Computed values

Calculations on the (10-10) hexagonal MgCu$_{2}$ surface in P6$_{3}$/mmc (4.3 Å thick film) with r²SCAN yield a mean distance to the nearest neighbour of 2.542 Å, a distance between the film's outermost nuclei of 2.824 Å and a shortest distance between two atoms of 2.374 Å.

With HSE06, we obtain for the (110) cubic CsLiSeO$_{4}$ surface in F-43m (11.5 Å thick film) a mean distance to the nearest neighbour of 1.856 Å, a distance between the film's outermost nuclei of 9.907 Å and a shortest distance between two atoms of 1.614 Å.

With r²SCAN, we obtain for the (100) tetragonal SrIr$_{2}$In$_{2}$ surface in P4/nmm (9.0 Å thick film) a mean distance to the nearest neighbour of 2.682 Å, a distance between the film's outermost nuclei of 7.939 Å and a shortest distance between two atoms of 2.524 Å.

Calculations on the (001) monoclinic Li$_{3}$Ba$_{2}$NbN$_{4}$ surface in C2/c (19.1 Å thick film) with HSE06 yield a mean distance to the nearest neighbour of 2.113 Å, a distance between the film's outermost nuclei of 17.96 Å and a shortest distance between two atoms of 1.850 Å.

Calculations on the (001) tetragonal AuCu$_{3}$Al$_{2}$ surface in I4$_{1}$/amd (11.5 Å thick film) with r²SCAN yield a mean distance to the nearest neighbour of 2.620 Å, a distance between the film's outermost nuclei of 9.629 Å and a shortest distance between two atoms of 2.521 Å.

With r²SCAN, we obtain for the (10-11) ζ-V$_{4}$C$_{3}$ surface (5.0 Å thick film) a mean distance to the nearest neighbour of 1.925 Å, a distance between the film's outermost nuclei of 4.731 Å and a shortest distance between two atoms of 1.867 Å.

With HSE06, we obtain for the (10-10) trigonal NaIrS$_{2}$ surface in P-3m1 (15.7 Å thick film) a mean distance to the nearest neighbour of 2.468 Å, a distance between the film's outermost nuclei of 14.42 Å and a shortest distance between two atoms of 2.259 Å.

With GGA-PBEsol, we obtain for the (10-10) trigonal Ti$_{3}$IrCo$_{2}$ surface in P-3m1 (3.7 Å thick film) a mean distance to the nearest neighbour of 2.328 Å, a distance between the film's outermost nuclei of 2.350 Å and a shortest distance between two atoms of 2.134 Å.

Calculations on the (001) surface of ZrMoSi in Pnma (16.3 Å film) with r²SCAN yield a mean distance to the nearest neighbour of 2.592 Å, a distance between the film's outermost nuclei of 14.82 Å and a shortest distance between two atoms of 2.495 Å.

Calculations on monoclinic Li$_{4}$BaSrO$_{4}$ in C2/m with GGA-PBEsol yield a mean distance to the nearest neighbour of 2.037 Å, a β of the conventional cell of 118.1 ° and a mean distance from Sr to its 6 nearest neighbours of 2.553 Å.

Calculations on the (111) cubic VCr surface in Fd-3m (13.3 Å thick film) with r²SCAN yield a mean distance to the nearest neighbour of 2.389 Å, a distance between the film's outermost nuclei of 11.91 Å and a shortest distance between two atoms of 2.181 Å.

Calculations on a (110) film of SrLa$_{4}$Ag$_{5}$ (thickness of about 8 Å, with substitution of the outermost Ag by Cd) with GGA-PBEsol yield a mean distance to the nearest neighbour of 3.229 Å, a height between the outermost atoms of 5.843 Å and a distance from a replaced site to the nearest atom of the rest of the film of 3.224 Å.